{"compound": "Ti₄Si₂CN", "space_group": "#164", "system": "Al substituting for Si, sublattice concentration 1/8", "method": "MACE-MPA-0 (machine-learned potential)", "substitution energy [eV]": 0.31}
{"compound": "Zr₄AlN₃", "space_group": "#194", "system": "O substituting for N (site 1 of 2), sublattice concentration 1/18", "method": "DFT (PBEsol)", "substitution energy [eV]": -1.34}
{"compound": "Bi3Se3O", "space_group": "P63/m", "system": "H substituting for O, 1 in 4", "method": "r²SCAN+D3(BJ)", "substitution energy [eV]": 3.56}
{"compound": "LiInW2O8", "space_group": "C2/c", "system": "Na substituting for Li, 1 in 4", "method": "DFT (PBEsol)", "substitution energy [eV]": 0.44}
{"compound": "wurtzite GaAs", "space_group": "P63mc", "system": "Pd substituting for Ga, 1 in 18", "method": "BEEF-vdW", "remark": "doubtful: it includes the strain energy of another functional's geometry", "substitution energy [eV]": 1.57}
{"compound": "Ti₂NiB₂", "space_group": "#127", "system": "Cu substituting for Ni, sublattice concentration 1/8", "method": "hybrid DFT (HSE06)", "remark": "doubtful: it includes the strain energy of another functional's geometry", "substitution energy [eV]": 1.13}
{"compound": "In₄Ga₂N₅As", "space_group": "#1", "system": "Si substituting for Ga (4-fold site), sublattice concentration 1/4", "method": "PET-OMAD-S (machine-learned potential)", "substitution energy [eV]": -0.42}
{"compound": "ZrSi2", "space_group": "C2/c", "system": "Bi substituting for Si (next to 4 Si and 4 Zr), 1 in 20", "method": "optB88-vdW", "remark": "doubtful: it includes the strain energy of another functional's geometry", "substitution energy [eV]": 1.84}